Relaxed structures from a DFT study of interstitial Li at the C core of the 30° Shockley partial in SiC (F-43m)

They can include metastable forms and reference structures, such as a clean host or a free molecule. Learned potentials proposed many of the starting structures, and made any amorphous part.

The defect in the dipole's cell (C288LiSi288, charge -3), relaxed in r2SCAN:
577
Lattice="16.4965 -15.1155 0.7512 15.6266 15.1155 -0.6638 0 0 12.3218" pbc="T T T"
C 9.613 7.234 -0.277
Si 20.341 5.353 -0.171
C 20.326 7.234 -0.174
Si 11.406 7.855 -0.193
Si 22.095 7.88 -0.228
C 11.426 9.75 -0.172
Si 13.27 2.82 -0.094
C 13.226 4.709 -0.148
C 18.576 4.717 -0.129
Si 15.004 5.337 -0.127
C 14.991 7.225 -0.137
Si 16.77 7.853 -0.132
C 16.778 9.741 -0.105
Si 13.219 10.369 -0.11
Si 18.559 10.371 -0.122
C 18.588 12.256 -0.069
Si 11.617 0.296 0.046
C 13.267 12.261 -0.038
Si 15.066 12.896 -0.018
C 9.888 -0.343 0.124
Si 9.955 -2.22 0.232
Si 20.632 -2.188 0.177
C 22.522 -5.336 0.314
C 24.322 -2.762 0.332
Si 8.235 -4.737 0.374
Si 24.312 -4.682 0.385
C 8.217 -2.885 0.372
C 6.461 -5.369 0.457
Li 7.252 0.697 0.475
Si 4.748 -2.219 0.553
Si 26.145 -2.176 0.651
C 4.83 -0.328 0.652
Si 3.104 0.308 0.738
C 31.673 -0.324 0.847
Si 29.923 0.315 0.898
C 3.242 2.205 0.911
C 26.301 -0.286 0.951
Si 5.065 2.806 0.978
Si 26.522 2.895 1.135
C 5.104 4.707 1.054
C 26.546 4.765 1.167
Si 6.909 5.319 1.189
Si 8.713 7.869 1.239
C 8.764 2.126 1.315
C 24.751 2.347 1.254
C 10.523 4.693 1.324
Si 22.995 5.394 1.284
C 22.985 7.261 1.293
Si 10.559 2.791 1.379
Si 21.272 2.846 1.396
C 15.906 4.711 1.421
C 21.237 4.731 1.361
Si 12.316 5.326 1.377
Si 17.681 5.338 1.412
C 12.305 7.222 1.361
C 17.661 7.225 1.404
Si 14.095 7.847 1.401
Si 19.436 7.855 1.378
C 14.107 9.74 1.429
C 19.434 9.736 1.403
Si 15.895 10.367 1.446
C 23.087 -0.311 1.487
Si 19.604 0.317 1.546
C 14.185 2.194 1.467
C 19.518 2.205 1.459
Si 15.956 2.822 1.468
C 15.935 12.259 1.508
Si 17.728 12.895 1.497
C 12.532 -0.327 1.609
C 17.85 -0.32 1.579
Si 14.285 0.306 1.574
Si 24.724 0.526 1.59
C 14.399 -12.904 1.693
Si 16.184 -12.273 1.673
C 16.232 -10.383 1.732
Si 18.022 -9.755 1.744
Si 16.227 -4.72 1.74
C 16.179 -2.836 1.688
Si 12.61 -2.211 1.703
Si 17.949 -2.206 1.682
Si 9.025 0.219 1.737
Si 12.692 -9.735 1.779
C 12.694 -7.857 1.797
C 18.035 -7.866 1.767
Si 14.47 -7.23 1.767
Si 19.826 -7.241 1.801
C 19.815 -5.35 1.781
C 14.452 -5.349 1.754
Si 10.889 -4.727 1.812
Si 21.603 -4.716 1.827
C 10.855 -2.852 1.774
C 21.559 -2.826 1.762
Si 23.335 -2.164 1.784
C 23.418 -7.886 1.916
Si 9.135 -7.233 1.889
C 9.122 -5.364 1.899
C 25.221 -5.333 1.962
Si 5.583 -4.745 2.02
Si 7.36 -2.235 1.967
Si 27.026 -4.731 2.109
C 5.589 -2.878 2.069
C 7.39 -0.442 2.084
C 27.063 -2.835 2.186
Si 28.88 -2.22 2.261
C 2.198 -0.324 2.27
Si 0.447 0.312 2.32
Si 5.775 0.255 2.304
C 29.024 -0.323 2.415
Si 27.292 0.322 2.502
C 5.956 2.166 2.527
C 27.377 2.224 2.644
Si 25.661 5.389 2.728
Si 7.799 2.731 2.787
Si 23.888 2.949 2.822
C 7.81 4.659 2.76
C 23.878 4.801 2.812
Si 9.603 5.313 2.837
C 9.609 7.223 2.804
C 22.165 2.225 2.936
C 13.223 4.705 2.933
Si 20.342 5.351 2.909
C 14.989 7.223 2.944
C 20.326 7.231 2.906
Si 11.401 7.851 2.888
Si 16.768 7.851 2.949
Si 22.097 7.87 2.853
C 11.421 9.749 2.909
Si 22.221 0.332 3.036
C 11.492 2.174 2.963
C 16.861 2.197 3.018
Si 13.268 2.817 2.986
Si 18.619 2.832 2.994
C 18.577 4.716 2.95
Si 15.002 5.334 2.953
C 16.776 9.739 2.976
Si 13.214 10.369 2.971
Si 18.556 10.367 2.96
C 13.257 12.262 3.044
C 18.585 12.254 3.018
C 15.199 -0.323 3.123
C 20.489 -0.311 3.113
Si 16.948 0.311 3.104
Si 15.056 12.895 3.063
C 17.057 -12.906 3.201
Si 18.858 -12.279 3.213
C 13.518 -2.843 3.244
C 18.859 -2.836 3.246
Si 15.276 -2.205 3.215
Si 11.648 0.289 3.155
Si 13.527 -12.266 3.252
C 13.568 -10.378 3.303
C 18.907 -10.387 3.282
Si 20.705 -9.767 3.338
Si 15.348 -9.749 3.281
C 15.357 -7.864 3.303
Si 11.804 -7.233 3.348
Si 17.138 -7.234 3.303
C 11.79 -5.36 3.339
C 17.125 -5.35 3.288
Si 13.556 -4.722 3.294
Si 18.904 -4.72 3.303
Si 9.975 -2.246 3.336
Si 20.629 -2.195 3.262
C 9.923 -0.374 3.275
C 10.033 -7.863 3.405
C 20.723 -7.87 3.354
Si 22.517 -7.24 3.429
C 22.523 -5.333 3.394
C 24.331 -2.752 3.408
C 6.464 -5.377 3.54
Si 8.24 -4.754 3.47
Si 24.315 -4.679 3.464
C 8.225 -2.888 3.495
Si 4.747 -2.238 3.646
Si 26.173 -2.188 3.728
C 4.834 -0.348 3.795
Si 3.096 0.306 3.839
C 31.652 -0.323 3.926
C 26.415 -0.319 4.043
Si 29.903 0.315 3.984
Si 24.769 0.525 3.953
C 3.241 2.203 3.998
Si 5.061 2.814 4.061
C 5.1 4.711 4.137
Si 26.535 2.901 4.219
C 26.552 4.769 4.247
C 24.78 2.341 4.339
Si 6.909 5.313 4.263
Si 8.711 7.866 4.318
C 8.754 2.111 4.406
C 10.518 4.684 4.405
C 21.235 4.729 4.441
Si 22.993 5.389 4.372
C 12.302 7.218 4.44
C 22.986 7.253 4.376
C 14.192 2.194 4.546
C 19.515 2.205 4.539
Si 10.556 2.781 4.466
Si 15.96 2.822 4.547
Si 21.268 2.845 4.48
C 15.907 4.71 4.501
Si 12.312 5.321 4.457
Si 17.681 5.337 4.491
C 17.659 7.222 4.485
Si 14.092 7.844 4.481
Si 19.434 7.848 4.459
C 14.103 9.737 4.508
C 19.429 9.727 4.485
Si 15.89 10.364 4.525
C 23.196 -0.276 4.593
Si 19.594 0.316 4.635
C 15.924 12.256 4.586
Si 17.71 12.894 4.576
C 12.578 -0.334 4.686
C 17.844 -0.32 4.663
Si 14.313 0.306 4.652
C 14.391 -12.903 4.774
Si 16.179 -12.272 4.753
C 16.229 -10.382 4.812
Si 18.02 -9.753 4.824
C 18.034 -7.863 4.847
Si 14.471 -7.23 4.848
C 14.452 -5.35 4.836
Si 16.227 -4.721 4.821
C 16.18 -2.837 4.77
C 21.575 -2.812 4.841
Si 12.632 -2.219 4.782
Si 17.948 -2.206 4.764
Si 8.925 0.231 4.796
Si 12.695 -9.734 4.86
C 12.696 -7.857 4.879
Si 19.826 -7.238 4.882
C 19.818 -5.345 4.861
Si 10.903 -4.749 4.891
Si 21.609 -4.709 4.908
C 10.885 -2.877 4.851
Si 23.363 -2.147 4.872
C 23.417 -7.889 4.995
Si 9.144 -7.26 4.963
C 9.142 -5.408 4.968
C 25.218 -5.334 5.042
Si 5.579 -4.769 5.103
Si 7.352 -2.31 5.1
Si 27.022 -4.734 5.194
C 5.579 -2.904 5.156
C 27.056 -2.837 5.279
Si 28.87 -2.214 5.348
C 2.162 -0.325 5.343
Si 0.426 0.314 5.394
Si 5.706 0.278 5.388
C 28.996 -0.317 5.514
Si 27.243 0.335 5.6
C 5.949 2.17 5.61
C 7.336 -0.503 5.679
C 27.374 2.23 5.73
C 7.808 4.663 5.839
Si 25.659 5.381 5.812
Si 7.8 2.744 5.864
Si 23.894 2.905 5.891
C 23.882 4.775 5.889
Si 9.604 5.315 5.916
C 9.608 7.224 5.884
Si 22.095 7.86 5.933
C 11.506 2.178 6.039
C 22.161 2.225 6.012
C 13.226 4.708 6.012
C 18.576 4.715 6.031
Si 15.003 5.335 6.033
Si 20.341 5.347 5.99
C 14.988 7.223 6.024
C 20.325 7.225 5.987
Si 11.401 7.849 5.968
Si 16.766 7.849 6.029
C 11.422 9.745 5.989
Si 18.549 10.362 6.039
Si 22.255 0.342 6.1
C 16.861 2.197 6.1
Si 13.276 2.82 6.064
Si 18.619 2.831 6.075
C 16.771 9.736 6.055
Si 13.214 10.366 6.051
C 18.565 12.247 6.093
C 13.258 12.259 6.122
Si 15.053 12.895 6.143
C 15.201 -0.323 6.212
C 20.505 -0.306 6.177
Si 11.676 0.291 6.198
Si 16.949 0.311 6.19
C 17.05 -12.905 6.281
Si 13.524 -12.266 6.336
Si 18.851 -12.275 6.295
C 13.522 -2.844 6.331
C 18.861 -2.833 6.326
Si 15.279 -2.206 6.3
Si 20.632 -2.188 6.338
C 9.979 -0.373 6.263
C 13.567 -10.377 6.385
C 18.903 -10.385 6.363
Si 20.703 -9.768 6.42
Si 15.347 -9.748 6.363
C 15.357 -7.863 6.385
C 20.722 -7.871 6.436
Si 11.804 -7.237 6.433
Si 17.138 -7.233 6.384
C 11.792 -5.364 6.427
C 17.126 -5.349 6.37
Si 13.557 -4.723 6.378
Si 18.905 -4.718 6.384
Si 9.999 -2.259 6.391
C 10.032 -7.869 6.492
Si 22.515 -7.242 6.508
C 22.52 -5.336 6.475
Si 8.264 -4.822 6.53
Si 24.311 -4.683 6.545
C 8.281 -3.004 6.526
C 24.321 -2.762 6.492
C 6.468 -5.395 6.616
Si 4.71 -2.233 6.715
Si 26.144 -2.176 6.811
C 4.727 -0.34 6.839
Si 3.037 0.313 6.914
C 31.65 -0.324 7.004
C 26.301 -0.286 7.112
Si 29.909 0.316 7.056
C 3.229 2.207 7.08
Si 5.06 2.807 7.144
C 5.099 4.706 7.221
Si 26.521 2.894 7.298
C 26.546 4.764 7.333
Si 6.909 5.314 7.343
C 7.371 -0.513 7.429
C 24.751 2.346 7.416
Si 22.995 5.387 7.446
Si 8.711 7.867 7.398
C 8.79 2.138 7.467
Si 10.575 2.801 7.539
C 10.529 4.698 7.483
C 21.237 4.728 7.522
Si 12.319 5.328 7.536
C 12.305 7.223 7.521
C 22.987 7.252 7.456
Si 19.435 7.85 7.538
C 23.087 -0.311 7.649
C 14.191 2.194 7.627
C 19.518 2.204 7.621
Si 15.96 2.823 7.628
Si 21.272 2.843 7.558
C 15.908 4.711 7.581
Si 17.681 5.337 7.572
C 17.66 7.223 7.564
Si 14.094 7.846 7.562
C 14.103 9.739 7.59
C 19.432 9.73 7.56
Si 15.889 10.364 7.606
C 17.853 -0.32 7.745
Si 9.015 0.256 7.719
Si 14.299 0.306 7.737
Si 19.606 0.317 7.709
C 15.92 12.255 7.668
Si 17.704 12.892 7.656
Si 16.177 -12.27 7.835
Si 17.951 -2.206 7.846
C 12.554 -0.329 7.768
Si 24.724 0.526 7.752
C 14.392 -12.903 7.854
C 16.228 -10.381 7.894
Si 18.018 -9.753 7.906
Si 12.692 -9.737 7.943
C 18.033 -7.864 7.928
Si 14.47 -7.231 7.931
C 14.453 -5.35 7.92
C 19.814 -5.349 7.943
Si 16.228 -4.72 7.903
C 10.877 -2.864 7.935
C 16.182 -2.836 7.854
C 21.559 -2.825 7.923
Si 12.626 -2.213 7.865
Si 23.335 -2.164 7.946
C 12.695 -7.859 7.963
Si 19.824 -7.24 7.963
Si 10.899 -4.741 7.976
Si 21.602 -4.716 7.988
Si 7.375 -2.314 8.012
C 23.416 -7.888 8.075
Si 9.144 -7.257 8.055
C 9.14 -5.402 8.063
C 25.219 -5.333 8.122
Si 5.583 -4.763 8.172
C 5.591 -2.894 8.203
Si 27.024 -4.732 8.27
C 27.061 -2.836 8.347
Si 5.803 0.248 8.305
Si 28.877 -2.22 8.423
C 2.136 -0.328 8.423
Si 0.41 0.315 8.48
C 29.02 -0.324 8.579
Si 27.289 0.322 8.665
C 5.991 2.14 8.674
C 27.375 2.224 8.808
Si 7.826 2.743 8.93
C 7.815 4.666 8.914
Si 25.661 5.39 8.897
Si 23.889 2.949 8.985
C 23.878 4.801 8.976
Si 9.61 5.321 8.994
C 9.61 7.228 8.964
Si 11.403 7.854 9.048
Si 22.097 7.872 9.012
C 11.502 2.185 9.117
C 22.165 2.226 9.098
Si 13.274 2.82 9.144
C 13.227 4.709 9.092
C 18.577 4.716 9.111
Si 15.005 5.336 9.114
Si 20.342 5.352 9.07
C 14.99 7.224 9.104
C 20.327 7.231 9.066
Si 16.769 7.851 9.109
C 16.775 9.737 9.134
C 11.421 9.751 9.07
Si 13.214 10.37 9.133
Si 18.555 10.365 9.116
Si 22.222 0.332 9.198
C 16.86 2.197 9.18
Si 18.618 2.832 9.155
C 18.58 12.249 9.164
C 13.256 12.263 9.207
Si 15.054 12.895 9.227
C 9.87 -0.346 9.322
C 15.194 -0.322 9.292
C 20.49 -0.311 9.276
Si 11.619 0.298 9.274
Si 16.946 0.311 9.27
C 17.047 -12.904 9.363
Si 13.525 -12.266 9.415
Si 18.85 -12.273 9.375
C 18.902 -10.384 9.445
Si 15.347 -9.748 9.445
C 13.516 -2.841 9.412
C 18.859 -2.835 9.41
Si 15.275 -2.205 9.381
Si 20.629 -2.194 9.424
C 13.567 -10.378 9.467
Si 20.703 -9.768 9.5
C 15.357 -7.863 9.466
C 20.723 -7.871 9.516
Si 11.804 -7.23 9.516
Si 17.138 -7.233 9.466
C 11.789 -5.357 9.509
C 17.125 -5.35 9.452
Si 13.555 -4.72 9.46
Si 18.904 -4.719 9.466
Si 9.962 -2.227 9.461
C 10.033 -7.862 9.579
Si 22.516 -7.238 9.587
C 22.523 -5.332 9.554
Si 8.239 -4.749 9.602
Si 24.314 -4.679 9.625
C 8.222 -2.882 9.579
C 24.33 -2.752 9.569
C 6.464 -5.375 9.694
Si 4.739 -2.246 9.775
C 4.788 -0.359 9.815
Si 26.173 -2.188 9.89
Si 3.069 0.304 9.949
C 31.646 -0.324 10.096
Si 24.77 0.525 10.116
C 3.246 2.199 10.149
C 26.416 -0.319 10.207
Si 29.899 0.315 10.151
Si 5.08 2.796 10.211
C 5.107 4.701 10.293
Si 26.535 2.902 10.383
C 26.552 4.771 10.413
Si 6.91 5.324 10.412
C 8.792 2.165 10.543
C 24.781 2.341 10.501
Si 22.993 5.397 10.534
C 22.984 7.264 10.539
Si 8.713 7.87 10.477
Si 10.577 2.807 10.62
Si 21.268 2.847 10.641
C 10.532 4.704 10.564
C 21.236 4.732 10.603
Si 12.321 5.331 10.616
C 12.308 7.226 10.601
C 17.661 7.224 10.645
Si 14.097 7.848 10.642
Si 19.436 7.854 10.619
C 19.433 9.734 10.641
C 14.186 2.195 10.708
C 19.514 2.206 10.701
Si 15.957 2.822 10.709
C 15.907 4.711 10.662
Si 17.681 5.338 10.652
C 14.108 9.741 10.669
Si 15.895 10.367 10.686
C 15.935 12.258 10.746
Si 17.727 12.894 10.734
C 12.525 -0.325 10.838
C 17.842 -0.32 10.826
C 23.197 -0.275 10.755
Si 8.933 0.268 10.834
Si 14.282 0.307 10.811
Si 19.593 0.317 10.798
C 14.39 -12.904 10.936
Si 16.177 -12.271 10.917
C 16.178 -2.836 10.934
Si 12.608 -2.209 10.941
Si 17.947 -2.206 10.927
C 16.229 -10.382 10.975
Si 18.019 -9.752 10.987
Si 12.695 -9.732 11.024
C 12.696 -7.855 11.044
C 18.035 -7.863 11.009
Si 14.471 -7.229 11.011
Si 19.827 -7.238 11.043
C 14.452 -5.348 11
C 19.819 -5.345 11.023
Si 16.227 -4.72 10.984
C 10.853 -2.848 11.006
C 21.576 -2.812 11.003
Si 23.364 -2.147 11.033
C 7.318 -0.435 11.048
Si 9.135 -7.231 11.13
C 9.122 -5.363 11.133
Si 10.889 -4.724 11.052
Si 21.609 -4.709 11.069
C 23.417 -7.884 11.153
C 25.219 -5.332 11.203
Si 7.349 -2.23 11.157
Si 5.581 -4.747 11.257
C 5.583 -2.882 11.293
Si 5.693 0.23 11.344
Si 27.024 -4.732 11.355
C 27.058 -2.836 11.441
Si 28.873 -2.214 11.512
C 2.191 -0.325 11.495
Si 0.445 0.312 11.555
C 28.999 -0.317 11.681
Si 27.246 0.335 11.764
C 5.98 2.157 11.762
C 27.376 2.229 11.892
Si 7.837 2.82 11.976
C 7.816 4.7 11.995
C 23.882 4.781 12.05
Si 25.656 5.392 11.973
Si 23.894 2.909 12.053
Si 9.618 5.332 12.076
C 11.498 2.185 12.201
C 22.162 2.227 12.173
Si 18.617 2.832 12.237
C 20.505 -0.305 12.338
Si 16.939 0.311 12.349
Si 22.255 0.343 12.261
C 16.858 2.197 12.261
C 17.057 -12.906 12.439
C 15.183 -0.321 12.368
Si 13.525 -12.266 12.498
Si 18.859 -12.28 12.451
C 13.568 -10.378 12.547
C 18.907 -10.388 12.522
Si 15.348 -9.748 12.525
C 15.359 -7.863 12.546
Si 17.139 -7.233 12.545
C 17.127 -5.35 12.53
Si 13.55 -4.717 12.537
Si 18.905 -4.718 12.545
C 13.507 -2.838 12.488
C 18.862 -2.834 12.486
Si 15.268 -2.204 12.458
Si 20.707 -9.771 12.577
C 20.724 -7.874 12.594
Si 11.8 -7.226 12.593
C 11.782 -5.351 12.585
C 10.027 -7.852 12.653
Si 22.516 -7.242 12.669
